Compound; Space group; System; Functional; Remark; Surface energy [J/m²]
Li1 Ni2 Si1; Fm-3m, cubic; (110)-oriented surface, 7.7 Å film; HSE06; doubtful: it includes the strain energy of another functional's geometry; 1.28
Mo2 Nb1 W1; F-43m, cubic; (110)-oriented surface, 6.7 Å film; HSE06; doubtful: it includes the strain energy of another functional's geometry; 3.39